- amorphous phase of W36Si14N50, nspin = 1, connectivity from covalent radii with 0.45 Å tolerance on their sum: r²SCAN (remark: a learned potential made the glass) mean number of Si neighbors around N 0.92, mean number of W neighbors around N 2.96, mean number of N neighbors around Si 3.21, average Si–Si coordination number 0.17, mean number of W neighbors around Si 2.75, mean number of N neighbors around W 4.15